Compound	Case	Method	Remark	Result
amorphous HfO2 with 6.7 OH per nm²	reaction O-H* + HfCp(NMe2)3 → O-Hf(C5H5)(NMe2)2* + HNMe2 (HfCp(NMe2)3 = (cyclopentadienyl)tris(dimethylamido)hafnium) at a full inhibitor layer of ethanol (bound by EtOH + OH* → C2H5O* + H2O; 5.9 per nm²), 1.19 nm² cell	r²SCAN+rVV10	a surface atom is drawn up, over an unknown barrier; an unconfirmed saddle; one patch of a glass that a learned potential made	Bader partial charge on the reacting O atom in the transition-state structure -1.29 e; Bader partial charge on the reacting H atom in the transition-state structure 0.53 e; Bader partial charge on the reacting Hf atom in the transition-state structure 2.37 e; Bader partial charge on the reacting N atom in the transition-state structure -1.24 e
amorphous Al2O3 with 7.2 OH per nm²	reaction O-H* + Mo(PhEt)2 → O-Mo(PhEt)(PhEt·H)* (Mo(PhEt)2 = bis(ethylbenzene)molybdenum) at a full inhibitor layer of (dimethylamino)trimethylsilane (bound by SiMe3(NMe2) + H* → SiC3H9* + C2H7N; 2.7 per nm²), less one molecule per cell,, 1.11 nm² cell	r²SCAN+rVV10	one patch of a glass that a learned potential made; the slab has a lower form	Bader partial charge on the reacting O atom in the transition-state structure -1.36 e; Bader partial charge on the reacting H atom in the transition-state structure 0.37 e; Bader partial charge on the reacting Mo atom in the transition-state structure 1.27 e; Bader partial charge on the reacting C atom in the transition-state structure -0.12 e
hydroxylated m-ZrO2(-111) slab carrying 4.5 bridging OH per nm²	reaction O-H* + Ru(EtCp)2 → O-Ru(EtCp)* + EtCpH (Ru(EtCp)2 = bis(ethylcyclopentadienyl)ruthenium) at a full inhibitor layer of aniline (bound by aniline + OH* → C6H6N* + H2O; 2.3 per nm²), less one molecule per cell,, 1.33 nm² of surface per supercell	r²SCAN+rVV10	an unconfirmed saddle	Bader partial charge on the reacting O atom in the transition-state structure -1.19 e; Bader partial charge on the reacting H atom in the transition-state structure 0.40 e; Bader partial charge on the reacting Ru atom in the transition-state structure 0.87 e; Bader partial charge on the reacting C atom in the transition-state structure -0.29 e
a-Ta2O5 slab with 4.7 surface OH per nm²	reaction O-H* + MoCl5 → O-MoCl4* + HCl at a full inhibitor layer of bis(dimethylamino)dimethylsilane (bound by SiMe2(NMe2)2 + H* → SiC4H12N* + C2H7N; 3.1 per nm²), less one molecule per cell,, 1.27 nm² of surface per supercell	r²SCAN+rVV10	an unconfirmed saddle; one patch of a glass that a learned potential made; other bonds change too; the slab has a lower form	Bader partial charge on the reacting O atom in the transition-state structure -1.13 e; Bader partial charge on the reacting H atom in the transition-state structure 0.47 e; Bader partial charge on the reacting Mo atom in the transition-state structure 2.07 e; Bader partial charge on the reacting Cl atom in the transition-state structure -0.47 e
α-cristobalite SiO2(101) surface with 4.9 single silanols/nm²	etch step (*O)3Si(OCH3) + HCl(g) → (*O)2SiCl(OCH3) + *OH (HCl breaking the Si-O back bond), simulation box with 1.63 nm² in-plane area	r²SCAN+rVV10	charges from the smooth valence density	q_Bader(reacting O) at the TS -1.52 e; q_Bader(reacting Si) at the TS 3.16 e; q_Bader(reacting Cl) at the TS -0.74 e; q_Bader(reacting H) at the TS 0.67 e
amorphous MoO3 with 4.1 OH per nm² (a model of molybdenum's native oxide)	reaction O-[C6H11]* + MoO2Cl2 → O-MoO2Cl* + [C6H11]Cl at a full inhibitor layer of 3-hexyne (bound by hexyne + H* → C6H11*; 2.7 per nm²), less one molecule per cell,, 1.46 nm² cell	r²SCAN+rVV10	an unconfirmed saddle; one patch of a glass that a learned potential made	Bader partial charge on the reacting O atom in the transition-state structure -1.00 e; Bader partial charge on the reacting C atom in the transition-state structure 0.19 e; Bader partial charge on the reacting Mo atom in the transition-state structure 2.42 e; Bader partial charge on the reacting Cl atom in the transition-state structure -0.20 e
bare TiO2-terminated tetragonal SrTiO3(001)	etch step *Ti + *OH + HBr(g) → *Ti-Br + H2O(g) (HBr turning OH into H2O, with its Br going to Ti; once the site has reacted with 1 HBr), periodic surface cell, 1.21 nm² in area	r²SCAN+rVV10	the reference surface relaxed to a lower form	net Bader charge on the reacting O atom at the saddle point -1.28 e; net Bader charge on the reacting Br atom at the saddle point -0.25 e; net Bader charge on the reacting H atom at the saddle point 0.26 e
amorphous Si2N2O with surface coverages of 1.7 nm⁻² for NH2, 3.4 nm⁻² for OH and 3.4 nm⁻² for NH	reaction O-H* + MoCl5 → O-MoCl4* + HCl at a full inhibitor layer of (dimethylamino)trimethylsilane (bound by SiMe3(NMe2) + H* → SiC3H9* + C2H7N; 2.5 per nm²), 1.18 nm² of surface per supercell	r²SCAN+rVV10	one patch of a glass that a learned potential made; the slab has a lower form	Bader partial charge on the reacting O atom in the transition-state structure -1.34 e; Bader partial charge on the reacting H atom in the transition-state structure 0.50 e; Bader partial charge on the reacting Mo atom in the transition-state structure 2.16 e; Bader partial charge on the reacting Cl atom in the transition-state structure -0.45 e
a-InGaZnO4 slab with 6.9 surface OH per nm²	reaction C4H9S* → C4H8 + S* + H* at a full inhibitor layer of butanethiol (bound by BuSH + OH* → C4H9S* + H2O; 5.2 per nm²), 1.16 nm² of surface per supercell	r²SCAN+rVV10	one patch of a glass that a learned potential made; other bonds change too; the slab has a lower form	Bader partial charge on the reacting O atom in the transition-state structure -1.26 e; Bader partial charge on the reacting S atom in the transition-state structure -0.78 e; Bader partial charge on the reacting H atom in the transition-state structure 0.46 e
bare Mo(110)	reaction [CHO2]* + Mo(CO)6 → [CHO2]Mo(CO)5* + CO at a full inhibitor layer of HCOOH (bound by HCOOH → CHO2* + ½ H2; 7.2 per nm²), 1.54 nm² cell	r²SCAN+rVV10	-	Bader partial charge on the reacting O atom in the transition-state structure -1.23 e; Bader partial charge on the reacting Mo atom in the transition-state structure 1.48 e; Bader partial charge on the reacting C atom in the transition-state structure 1.13 e
bare ruthenium(0001)	reaction [C4H7O]* + Ru(chd)(CO)3 → [C4H7O]Ru(chd)(CO)2* + CO (Ru(chd)(CO)3 = tricarbonyl(1,3-cyclohexadiene)ruthenium) at a full inhibitor layer of butanal (bound by butanal → C4H7O* + ½ H2; 3.8 per nm²), less one molecule per cell,, 1.57 nm² of surface per supercell	r²SCAN+rVV10	-	Bader partial charge on the reacting O atom in the transition-state structure -1.14 e; Bader partial charge on the reacting Ru atom in the transition-state structure 0.53 e; Bader partial charge on the reacting C atom in the transition-state structure 1.16 e
(0001) surface of β-Si3N4 with 6.0 OH and 6.0 NH groups per square nanometre	reaction O-H* + HfCp(OMe)3 → O-Hf(OMe)3* + CpH (HfCp(OMe)3 = (cyclopentadienyl)trimethoxohafnium), 1.50 nm² of surface per supercell	r²SCAN+rVV10	the slab has a lower form	Bader partial charge on the reacting O atom in the transition-state structure -1.49 e; Bader partial charge on the reacting H atom in the transition-state structure 0.42 e; Bader partial charge on the reacting Hf atom in the transition-state structure 2.61 e
amorphous WO3 with 4.1 OH/nm² (model of the native oxide on W)	reaction O-H* + MoO2Cl2 → O-MoO2Cl* + HCl at a full inhibitor layer of acetic acid (bound by AcOH + OH* → C2H3O2* + H2O; 3.4 per nm²), less one molecule per cell,, 1.46 nm² of surface per supercell	r²SCAN+rVV10	one patch of a glass that a learned potential made	Bader partial charge on the reacting O atom in the transition-state structure -1.13 e; Bader partial charge on the reacting H atom in the transition-state structure 0.50 e; Bader partial charge on the reacting Mo atom in the transition-state structure 2.60 e; Bader partial charge on the reacting Cl atom in the transition-state structure -0.53 e
clean (111) surface of Ir	reaction OMe* + H* → MeOH (ligand's removal by adsorbed hydrogen; following MeOH → OMe* + H*), slab model with a 1.02 nm² lateral cell	r²SCAN+rVV10	-	q_Bader of the reacting O atom at the TS -0.98 e; q_Bader of the reacting H atom at the TS 0.21 e